DFT results

When electrons in tetragonal Sr<sub>5</sub>Bi<sub>3</sub>F (space group I4/mcm, no. 140) is calculated with HSE06+SOC, the highest power factor over relaxation time (with a coefficient of at least 100 microvolt per K, 600 K) is 18 ×10¹⁰ W/(m K² s).
When rhombohedral Sr<sub>7</sub>CaPt<sub>2</sub>O<sub>12</sub> (space group R32, no. 155) is calculated with r2SCAN, the vibrational free energy (50 K) is 53 meV/atom, the vibrational free energy (100 K) is 51 meV/atom, the vibrational free energy (200 K) is 39 meV/atom, the vibrational free energy (298 K) is 19 meV/atom, the vibrational free energy (600 K) is -81 meV/atom and the vibrational free energy (1000 K) is -271 meV/atom.